Calculations on Zn on Ga's site in InGaZnO4 (P2/m) (Ga and Zn ordered in rows, charge 0, spin 1/2, about Cs symmetry, nucleus: O with 1 Zn at 2.00 Å and 3 In at 2.16 to 2.17 Å, 2.89 Å from the atom with the most spin, mean of 2 alike) with r2SCAN on HSE06 geometries (remark: in a test radical the isotropic part was over 25% off the all-electron value) yield an isotropic hyperfine interaction with the oxygen-17 nucleus of -8.14 MHz and a ¹⁷O dipolar hyperfine coupling T (A∥ = a_iso + 2T) of -7.92 MHz.
With ωB97X-D3(BJ), we obtain for gaseous 4-ClC6H4NH2 (name: 4-chloroaniline) a zero-point vibrational energy of 2.962 eV.
With r2SCAN+rVV10, we obtain for a free-standing (010) film of 6 cation layers cut from polar orthorhombic (Pca21) Hf0.5Zr0.5O2 (polar axis c, Hf and Zr in alternate planes, at -3% biaxial strain, bare) (remark: not checked against measurements; the k-mesh can miss a band edge) an ionisation energy I (mean of top and bottom faces) of 7.63 eV, an electron affinity averaged over both surfaces of 3.54 eV and a calculated energy band gap (counting any surface states) of 4.1 eV.
With ωB97X-D3(BJ), we obtain for the transition state of the gas-phase ligand exchange RuCl2(CO)3 + Si2H6 → RuHCl(CO)3 + SiH3SiH2Cl (singlet path) a forming Si–Cl bond length of 2.34 Å and a Mayer bond order of the forming Si-Cl bond of 0.63.
Calculations on the gas-phase reaction Ti(MeCp)(NEtMe)3 → Ti(MeCp)(NEtMe)2 + NEtMe with a collision-limit estimate on r2SCAN-D4//PBE0-D3(BJ) (remark: not checked against measurements) yield an upper bound on log10(k∞/s⁻¹) at 200 °C of -8.6, an upper bound on log10(k∞/s⁻¹) at 300 °C of -3.4 and an upper bound on log10(k∞/s⁻¹) at 400 °C of 0.2.
With HSE, we obtain for a Hf atom (bonded to 6 O at 2.00 to 2.20 Å; 1.9 Å into the amorphous HfO2 from the interface at the Ga face (0001) of GaN) in a stack of HfO2 on GaN(0001) (remark: one small model of the interface) a net charge on Hf from ground-state IAO population analysis of 1.56 e.
Calculations on the gas-phase dissociation AlCl(NMe3) → AlCl + NMe3 with r2SCAN-D4//ωB97X-D3(BJ) (remark: not checked against measurements) yield a bond dissociation energy (BDE) at 0 K of 0.66 eV.
Calculations on an O atom (bonded to 2 Ga and 1 Zn; to 2 Ga and 2 Zn without the defect; 1.62 Å from the defect) at interstitial H (charge -1; as a hydroxyl; nearest metals Zn at 2.3 Å, Zn at 2.4 Å, Ga at 2.7 Å, Zn at 2.7 Å and Ga at 2.7 Å) in amorphous phase of In-Ga-Zn-O with 2:2:1 cation stoichiometry with LAK on r2SCAN geometries (remark: such values missed their lab check; a learned potential made the glass; the structure isn't a minimum in HSE06; metals trap two of the electrons, and in HSE06 such forms are almost never as stable as charge +1; the sign means little, as η is near 1) yield an oxygen-17 quadrupolar coupling C_Q of -3.45 MHz.